{"compound": "GaB5N3As3", "space_group": "No. 8", "method": "r²SCAN", "d_avg (As site to first-shell neighbours) [Å]": 2.204}
{"compound": "As4Al2NSb5", "space_group": "No. 6", "method": "r²SCAN", "d_avg (As site to first-shell neighbours) [Å]": 2.427}